{"formula": "trigonal MgKSbBr6", "sg": "P312, no. 149", "xc": "DFT (r2SCAN)", "modulus of rigidity (Hill average) [GPa]": 6.23, "VRH Young's modulus [GPa]": 16.35, "second-order elastic constant C11 [GPa]": 32.20, "second-order elastic constant C12 [GPa]": 16.99, "second-order elastic constant C13 [GPa]": 9.98, "second-order elastic constant C33 [GPa]": 12.82}
{"formula": "rhombohedral Al3CuIr2Ru2", "sg": "R-3m, no. 166", "case": "(11-20)-oriented surface, film 10.5 angstroms in thickness", "xc": "hybrid DFT (HSE06)", "computed energy band gap [eV]": 0.00}
{"formula": "monoclinic KAsF6", "sg": "C2/m, no. 12", "case": "(010)-oriented surface, film 11.5 angstroms in thickness", "xc": "WC", "remark": "doubtful: it includes the strain energy of another functional's geometry", "E_surf [J m⁻²]": 0.05}
{"formula": "AuPt4", "case": "(101)-oriented film, t_film ≈ 10 Å, surface ∥ parent {531}_cubic, outermost Pt → Cu", "xc": "DFT (r2SCAN)", "computed energy band gap [eV]": 0.00}
{"formula": "rhombohedral Sb3AsAg4Se8", "sg": "R-3m, no. 166", "xc": "DFT-PBEsol", "near-Fermi-level density of states (DOS, window half-width ≈ 0.4 eV) [states/eV per atom]": 0.196, "highest phonon frequency at q = 0 for the cell used in the calculation [cm⁻¹]": 170.6, "E_mix (ref. SbAgSe2 and AsAgSe2, both R-3m) [meV atom⁻¹]": 6.742}
{"formula": "beta-Cr2N", "sg": "P-31m, no. 162", "case": "B dopant on a N site (site 1 of 2), 11.1% B doping", "xc": "PBEsol+DMFT", "largest lasting magnetic moment of any d shell in the paramagnetic regime [μB]": 0.580, "largest unscreened (instantaneous) d-shell local moment [μB]": 2.066}
{"formula": "alpha-Po", "case": "(311)-oriented surface, film 8.0 angstroms in thickness", "xc": "r²SCAN+D3(BJ)", "near-Fermi-level density of states (DOS, window half-width ≈ 0.2 eV) [states/eV per atom]": 0.328}
{"formula": "La2RuSi", "sg": "R3m", "xc": "DFT-PBEsol", "mean atomic volume [A^3/atom]": 28.4}